Computed values

Q: What does r2SCAN-D4//ωB97X-D3(BJ) give for dissociative electron capture by gaseous Si₂H₄ to give Si₂H₃ + H⁻ (parent molecule: disilene) (remark: not checked against measurements)?
A: The thermochemical threshold energy at 0 K is 2.63 eV.

Task: estimate the r2SCAN-D4/SMD//B3LYP-D4 result for the reaction of aqueous HF plus H₃O⁺ that breaks the Sn–N bond in a Sn(OH)₃-NHSn(OH)₃ cluster representing the oxidized surface of tin nitride (3 additional explicit water molecules, 1 M preassociated etchant, incoming ligand binds to the metal first) (remark: this method missed its lab check; includes the metal's uptake of water; the metal may hold too few waters; forms with a further bridge, which can be much lower, were left out).
Answer: Gibbs energy of the reactant complex relative to the separated reactants (25 °C) -121.5 kJ/mol, Gibbs energy of the first transition state relative to the separated reactants (Sn-F forms, 25 °C) -106.9 kJ/mol, Gibbs energy of the intermediate relative to the separated reactants (with the bond whole and a new group other than water on the metal, 25 °C) -177.1 kJ/mol, Gibbs energy of the second transition state relative to the separated reactants (Sn-N breaks, 25 °C) -94.5 kJ/mol and Gibbs energy of the product complex relative to the separated reactants (25 °C) -177.8 kJ/mol

Task: estimate the scalar-relativistic r2SCAN result for an isolated neutral Y–Cd atom pair (lowest-energy state found, classical scattering from the repulsive branch, as a function of c.m. collision energy) (remark: not checked against measurements).
Answer: momentum-transfer cross section (at 100 eV) 5.06 Å², momentum-transfer cross section (at 300 eV) 3.17 Å², momentum-transfer cross section (at 1000 eV) 1.80 Å² and momentum-transfer cross section (at 3000 eV) 0.955 Å²

Task: estimate the r2SCAN+rVV10//PBE0-D3(BJ) result for the gas-phase reaction Al(CH3CH(CH2)CH3)2(CH3) → AlH(CH3CH(CH2)CH3)(CH3) + CH3C(CH2)CH3 (remark: the same calculation in ωB97M-V missed its lab check).
Answer: reaction enthalpy at 298 K 107.0 kJ/mol

Task: estimate the r2SCAN+rVV10 on rescaled rev-vdW-DF2 geometries result for an interstitial carbon impurity just beneath the (110) face of niobium (1.6 C nm⁻², minimum-energy site for 2.15 Å ≤ depth ≤ 4.3 Å) (remark: the same calculation in rev-vdW-DF2 missed its lab check on pure metals).
Answer: absorption energy (C taken from gaseous CH4 minus 2 H2, negative if exothermic) 0.19 eV and energy relative to C on the surface -0.11 eV

Q: What does DD-RSH-CAM give for a manganese dopant on a tungsten site in 2H-WSe₂ (space group P6₃/mmc) (remark: less sure for a partly filled d or f shell; this method missed its lab check)?
A: The transition level above valence band (0/-1) is 0.61 eV and the transition level below conduction band (0/-1) is 0.90 eV.

Task: estimate the rev-vdW-DF2 result for CH₂C(O)CC(CH)O* + O* -> CH₂C(O)CC(C)O* + OH* on Mo (110) (remark: this method missed its lab check).
Answer: activation barrier from the separately adsorbed reactants 1.33 eV

Q: What does RPBE//rev-vdW-DF2 give for surface decomposition of SiClF* to SiCl* + F* on the Si termination of Mo₃Si(110) (remark: not checked against measurements)?
A: The reaction energy (each species adsorbed separately) is -0.05 eV.